Within r2SCAN+rVV10, cubic WZn3As4 (P-43m, No. 215) is found to have a volumetric mass density of 6.13 g/cm^3, an energy relative to competing phases of 100 meV atom⁻¹ and a cohesion energy of 3.29 eV per atom. Within r²SCAN, orthorhombic La4Mn8GeSi3C4 (Pmm2, No. 25) is found to have a volumetric mass density of 6.07 g/cm^3, a cohesion energy of 4.90 eV per atom and an electronic density of states at the Fermi level N(EF) of 0.258 per eV per atom. Within r2SCAN+rVV10, tetragonal AgCu2AsS4 (I-4, No. 82) is found to have a volumetric mass density of 4.72 g/cm^3, an energy relative to competing phases of 54 meV atom⁻¹ and a cohesion energy of 3.56 eV per atom. As measured, LaGaTe3 (hexagonal) has a density of 6.41 g/cm³ (X-ray density). Within r2SCAN+rVV10, orthorhombic LaGaTe3 (Cmcm, No. 63) is found to have a volumetric mass density of 5.88 g/cm^3, an energy relative to competing phases of 135 meV atom⁻¹ and a cohesion energy of 3.97 eV per atom. Within r2SCAN+rVV10, orthorhombic TaCo2As3 (Pnma, No. 62) is found to have a volumetric mass density of 9.25 g/cm^3, an energy relative to competing phases of 174 meV atom⁻¹, a cohesion energy of 4.80 eV per atom and an electronic density of states at the Fermi level N(EF) of 0.35 per eV per atom. Within r2SCAN+rVV10, monoclinic Bi2O2(SO4) (C2/c, No. 15) is found to have a volumetric mass density of 7.80 g/cm^3 and a cohesion energy of 4.36 eV per atom. Within r2SCAN+rVV10, trigonal In2SbAs (P3m1, No. 156) is found to have a volumetric mass density of 5.65 g/cm^3, an energy relative to competing phases of 36 meV atom⁻¹, a cohesion energy of 3.03 eV per atom and an electronic density of states at the Fermi level N(EF) of 0.02 per eV per atom. Within r²SCAN, orthorhombic LaYGa2O6 (Pmn21, No. 31) is found to have a volumetric mass density of 6.72 g/cm^3, an energy relative to competing phases of 37 meV atom⁻¹ and a cohesion energy of 6.04 eV per atom.